According to BLYP, Ag9Al5Si (space group R3) has a density of states N(E) averaged over approximately E_F ± 0.4 eV of 0.228 states/eV per atom.